Computed values

Formula; System; Theory; Remark; Result
elementary step cyclo[CCCH2CHCHCHCH2CH]* + O* -> cyclo[CCCH2CHCHCCH2CH]* + OH* on the Rh(111) surface; -; harmonic transition-state theory on r²SCAN+rVV10//rev-vdW-DF2; "the same calculation in rev-vdW-DF2 missed its lab check on barriers; the slab's lower magnetic state isn't used"; "log10 of the forward rate coefficient in s⁻¹ per surface site at 200 °C, for unit coverages of the reactants -1.9; log10 of the forward rate coefficient in s⁻¹ per surface site at 300 °C, for unit coverages of the reactants 0.7; log10 of the forward rate coefficient in s⁻¹ per surface site at 400 °C, for unit coverages of the reactants 2.6; log10 of the reverse rate constant in s⁻¹ at 300 °C, per site at unit coverages 1.6"
scission of surface-bound CCHCHCC into surface-bound CHCC and CHC on Ru(10-15); -; harmonic transition-state theory on rev-vdW-DF2; this method missed its lab check on barriers; "log₁₀ of the forward rate constant k_f (s⁻¹) at 200 °C 2.8; log₁₀ of the forward rate constant k_f (s⁻¹) at 300 °C 4.6; log₁₀ of the forward rate constant k_f (s⁻¹) at 400 °C 5.9; log10 of the reverse rate constant in s⁻¹ at 300 °C, per site at unit coverages 2.9"
surface reaction BH3_ads → BH2_ads + H_ads on Mo(110) with 23.2 × 10¹⁴ cm⁻² of preadsorbed B; surface cell area 1.12 nm²; harmonic transition-state theory on rev-vdW-DF2; this method missed its lab check on clean surfaces' barriers; "log₁₀ of the forward rate constant k_f (s⁻¹) at 200 °C 12.5; log₁₀ of the forward rate constant k_f (s⁻¹) at 300 °C 12.6; log₁₀ of the forward rate constant k_f (s⁻¹) at 400 °C 12.7; log10 of the reactive sticking coefficient at 300 °C 0.0"
reaction CH3CH2CH* → CH3CH2C* + H* on Si-terminated ZrSi2(021) (axes c < a < b); -; harmonic transition-state theory on rev-vdW-DF2; this method missed its lab check on barriers; "log₁₀ of the forward rate constant k_f (s⁻¹) at 200 °C 6.5; log₁₀ of the forward rate constant k_f (s⁻¹) at 300 °C 7.6; log₁₀ of the forward rate constant k_f (s⁻¹) at 400 °C 8.4; log10 of the reverse rate constant in s⁻¹ at 300 °C, per site at unit coverages 4.2"